First-principles data

## W2Si (tungsten silicide) (I4/mcm)
Eliashberg theory (on r2SCAN's linear response, with PBEsol's spin-orbit correction) results
γ (r2SCAN, with SOC correction if any): 6.02 mJ/(mol K²)
Tc (anisotropic Eliashberg, r2SCAN, any SOC correction included): 3.0 K
total EPC strength: 0.60
isotropic Migdal–Eliashberg critical temperature: 2.9 K
relative width of the superconducting gap distribution on the Fermi surface in r2SCAN, with any spin-orbit coupling correction: 41 %
clean-limit London penetration depth (r2SCAN, with any spin-orbit correction): 46 nm